DFT results

According to HSEsol, delta-molybdenum mononitride [P63mc, No. 186] has a theoretical band gap of 0.00 eV. When MoN (P63mc) is measured, the band gap is 0 eV (hexagonal, ordered, a metal, no gap).
According to PBE0, MgAl2O4 spinel [Fd-3m] (on the r2SCAN structure) has a theoretical band gap of 7.92 eV.
According to vdW-DF2, CrCl2 [Pnnm] has a theoretical band gap of 1.10 eV.
At the HSE06+D3 level, bixbyite gadolinium oxide shows a theoretical band gap of 5.23 eV. Measurements on it find a band gap of 5.2 eV.
At the HISS level, monoclinic Zn2MoO4(TeO3) [P21, No. 4] (based on the r2SCAN crystal structure) shows a theoretical band gap of 5.39 eV.
At the vdW-DF-cx level, demicheleite-(Cl) (bismuth sulfochloride) shows a theoretical band gap of 1.76 eV. When it is measured, the band gap is 1.89 eV (SbSI type).
According to DD-r2SCANH with spin-orbit coupling, TlCl [Pm-3m] (on the r2SCAN+rVV10 structure) has a theoretical band gap of 2.82 eV. Experimentally, it has a band gap of 3.25 eV (CsCl structure, 4.2 K, indirect, X6+ to R6-).
According to PBE0, Cs2AgVS4 [Fddd] has a theoretical band gap of 3.19 eV.
According to r2SCAN+D3, Ba3P3O10Cl [Pca21] has a theoretical band gap of 6.09 eV.
According to LC-ωPBE, orthorhombic La3CuO2S3 [Pnma, No. 62] (based on the r2SCAN crystal structure) has a theoretical band gap of 6.54 eV.
At the an optimally tuned hybrid with spin-orbit coupling level, wurtzite cadmium selenide [P63mc, No. 186] (using the r2SCAN-rVV10 relaxed structure) shows a theoretical band gap of 1.92 eV. When it is measured, the band gap is 1.8 eV (hexagonal).
According to PBE0, spinel tin nitride [Fd-3m, No. 227] (based on the r2SCAN crystal structure) has a theoretical band gap of 2.29 eV. In the lab, Sn3N4 (Fd-3m) shows a band gap of 1.55 eV (γ, spinel).
According to PBE0, monoclinic LiCrGe2O6 [P21/c, No. 14] has a theoretical band gap of 5.41 eV.
At the PBE0 level, hexagonal sodium antimonide [P63/mmc, No. 194] (using the r2SCAN-rVV10 relaxed structure) shows a theoretical band gap of 1.60 eV. As measured, it has a band gap of 1.1 eV (hexagonal, n-type photocathode).
At the PBE0 level, matlockite-type SrClF [P4/nmm] shows a theoretical band gap of 8.11 eV.
According to RPBE, sanmartinite (zinc tungstate) (remark: it relaxed far from the starting structure) has a theoretical band gap of 3.49 eV.